Simulation summary

| crystal | space group | case | theory | work function Φ [eV] |
|---|---|---|---|---|
| Co2FeSi | Fm-3m | (210) surface | r²SCAN | 4.5 |
| CGe3Nb5 | P63/mcm | (10-10) surface | r²SCAN | 4.7 |
| SiTeY2 | R-3m | (10-17) surface | r²SCAN | 4.2 |
| TaNb6In | Pm-3 | (111) surface | r²SCAN | 3.7 |
| InMg3Rh | Cmcm | (023) surface | r²SCAN | 3.5 |
| B10Rh14Sr5 | Fmmm | (113) surface | r²SCAN | 3.1 |
| MgPt5 | Cmmm | (111) surface | r²SCAN | 4.8 |
| AgLi2Sn2 | I41/amd | (001) surface | r²SCAN | 4.1 |